{"compound": "Si2N2O-covered Si(001)", "system": "N atom (bonded to 3 Si at 1.67 to 1.80 Å; 4.6 Å into the amorphous Si2N2O from the interface) in a stack", "method": "HSE06 ΔSCF", "remark": "atoms' shifts narrowly missed their lab check; one small model of the interface", "N 1s BE shift (reference: mean peak position inside the amorphous Si2N2O film) [eV]": 0.39}
{"compound": "W (110), bare", "system": "reaction Mo(C6H6)2 → Mo(C6H6)* + C6H6*, 1.13 nm² of surface per supercell", "method": "r²SCAN+rVV10", "remark": "not checked against measurements; a structure isn't fully relaxed", "E(adsorbed products) − E(separated reactants) [eV]": -5.50}